Calculated properties

NiAu(001) (No. 12), 4.3 Å thick film | EAM (force field) | surface energy σ: 1.32 J m-2
RbNiFeAs2(100) (No. 119), 5.7 Å thick film | SevenNet-0 (machine-learned potential) | surface energy σ: 0.75 J m-2
Cu2Al3(10-10) (No. 164), 14.4 Å thick film | DFT-PBE | surface energy σ: 1.37 J m-2
TiV4Si3(101) (No. 140), 4.2 Å thick film | PET-OMAD-S (machine-learned potential) | surface energy σ: 2.27 J m-2
MnPBr (Pca21), (100) surface, 8.8 Å film | DFT-PBE (remark: not the ground state) | surface energy σ: -0.32 J m-2
AlBN2 (P3m1), (11-20) surface, 5.7 Å film | SevenNet-0 (machine-learned potential) | surface energy σ: 0.53 J m-2
NiFe(010) (No. 65), 21.5 Å thick film | DFT-PBE | surface energy σ: 2.23 J m-2
MoN(11-20) (No. 194), 5.7 Å thick film | MACE-MPA-0 (machine-learned potential) | surface energy σ: 1.88 J m-2
hexagonal NiSe(10-10) (No. 194), 15.8 Å thick film | DFT-PBEsol | surface energy σ: 0.65 J m-2
Ge3C(11-20) (No. 156), 7.2 Å thick film | PET-OMat-S (machine-learned potential) | surface energy σ: 0.41 J m-2
zinc-blende CdS(110) (No. 216), 8.4 Å thick film | PET-OMAD-S (machine-learned potential) | surface energy σ: 0.41 J m-2
rock-salt TiC(001), 8.6 Å thick film | DFT-PBEsol | surface energy σ: 1.91 J m-2; vs experiment: TiC (Fm-3m): mean surface energy 1.19 J/m² (face)
W2MoSi6 (Fmmm), (001) surface, 6.8 Å film | DFT-PBE (remark: doubtful: it includes the strain energy of another functional's geometry) | surface energy σ: 2.27 J m-2
InNbO4(001) (No. 13), 7.7 Å thick film | DFT (LDA) | surface energy σ: 1.65 J m-2
Ru2GaAl(110) (No. 123), 6.3 Å thick film | DFT-PBEsol | surface energy σ: 2.24 J m-2
MgSiO3(001) (No. 12), 11.1 Å thick film | DFT-PBE | surface energy σ: 1.44 J m-2
CoCu4(100) (No. 12), 7.3 Å thick film | DFT-PBEsol | surface energy σ: 2.06 J m-2
K4ZnAs2(11-20) (No. 166), 5.7 Å thick film | DFT-PBEsol | surface energy σ: 0.25 J m-2
Cu2NiSn(100) (No. 31), 6.4 Å thick film | DFT-PBEsol | surface energy σ: 1.27 J m-2
InAlO3(11-20) (No. 161), 5.2 Å thick film | SevenNet-l3i5 (machine-learned potential) | surface energy σ: 1.09 J m-2
Sr2MgB2O6(100) (No. 12), 12.0 Å thick film | MACE-MPA-0+D3(BJ) (machine-learned potential) | surface energy σ: 1.28 J m-2
Ti2SeS(100) (No. 44), 9.9 Å thick film | PET-MAD-S 1.6 (machine-learned potential) | surface energy σ: 1.40 J m-2
Cu2ClI(010) (No. 26), 14.0 Å thick film | DFT-PBE | surface energy σ: -0.04 J m-2
ZrTiO4 (P21), (100) surface, 4.8 Å film | DFT (LDA) | surface energy σ: 1.47 J m-2